According to scalar-relativistic CCSD(T), an isolated pair of neutral Ru and Au atoms (lowest electronic state found, relative to the separate atoms) (remark: not checked against measurements) has an interaction energy ΔE_int at 1.5 Å of 27.16 eV, an interaction energy ΔE_int at 1.6 Å of 17.06 eV, an interaction energy ΔE_int at 1.8 Å of 6.018 eV, an interaction energy ΔE_int at 2 Å of 0.873 eV, an interaction energy ΔE_int at 2.2 Å of -1.316 eV and an interaction energy ΔE_int at 2.4 Å of -2.066 eV. At the HSE06 ΔSCF on r2SCAN geometries level, an In atom (neighbours O at 2.09, 2.10, 2.12, 2.13 and 2.13 Å; nearest metal Ga at 3.19 Å) in low-density a-InGaZnO4 model with ρ = 4.75 g·cm⁻³ (quenched structure 3, no defects) (remark: not checked against measurements; a learned potential made the glass) shows an In 3d chemical shift in binding energy, referenced to the average of all In sites in the defect-free film of -0.38 eV. At the r2SCAN+rVV10 level, the reaction GeH3CH3(g) → GeH2CH3* + H* (dissociative adsorption) at two bonded surface atoms (bare Si and bare Si) on H-terminated Si(110) except at the reaction site (lateral cell area of 1.25 nm²) shows a d(Ge–Si) at the TS (bond formed) of 3.00 Å, a d(H–Si) at the TS (bond formed) of 1.59 Å, a d(Ge–H) at the TS (bond cleaved) of 1.85 Å and a lower bound on the imaginary mode frequency at the first-order saddle point of 178 cm^-1. According to r2SCAN+rVV10, CH2 on 2×1-reconstructed Si0.5Ge0.5(100) with both atoms of each dimer capped by one H (associative (non-dissociative) adsorption at 0.82 nm⁻²) (remark: one random arrangement of the alloy; at best metastable, as a reacted form is lower in r2SCAN+rVV10; a bond of the surface opens) has a surface preparation energy (distortion to the adsorption geometry) of 2.38 eV, an E_def(adsorbate) of 0.33 eV, an adsorbate-slab interaction energy, excluding deformation energies of -6.19 eV, an adsorption energy contribution from nonlocal vdW correlation of -0.11 eV, a change in zero-point vibrational energy on adsorption of 0.23 eV and a highest harmonic vibrational frequency of the adsorbate of 3061 cm^-1. According to transition-state theory on r2SCAN+rVV10 (no better than guessing on published processes), the initial uptake of Mo(C6H6)2 after the inhibitor acetic acid (100 Pa; a layer with a one-molecule gap in each cell wherever it stays) on uncovered W(110) vs. NH2/NH-terminated amorphous Si3N4 (4.3 and 4.3 per nm² respectively) (precursor pressure at the surface 10 Pa) (remark: this method missed its lab check on sticking probabilities; first steps on ideal surfaces, not a film's selectivity; one patch of a glass that a learned potential made; the slab has a lower form; this approach missed its lab check on selectivity; uptake on Si3N4 is rough; uptake on W(110) is rough) has a log10[uptake rate on W(110) / uptake rate on Si3N4] at 150 °C of -29.8, a log10[uptake rate on W(110) / uptake rate on Si3N4] at 250 °C of -24.2 and a log10[uptake rate on W(110) / uptake rate on Si3N4] at 350 °C of -20.3. At the a collision-limit estimate on ωB97M-V//PBE0-D3(BJ) level, the gas-phase reaction Hf(NMe2)4 → Hf(NMe2)3 + NMe2 (remark: not checked against measurements) shows an upper bound on log10(k∞/s⁻¹) at 200 °C of -24.1, an upper bound on log10(k∞/s⁻¹) at 300 °C of -16.5 and an upper bound on log10(k∞/s⁻¹) at 400 °C of -11.2. According to r2SCAN+rVV10, Au cluster with 3 atoms on Cu(111) (unreacted adsorbed state) (remark: this method missed its lab check) has an energy of the heaped or upright form less the flat-lying form of 1.14 eV. At the CCSD(T)//ωB97X-D3(BJ) level, the electron-attachment-induced cleavage of vapor-phase GeO(OH) into neutral Ge(OH) and the atomic oxygen anion (remark: not checked against measurements) shows a 0 K thermochemical threshold energy of 2.73 eV.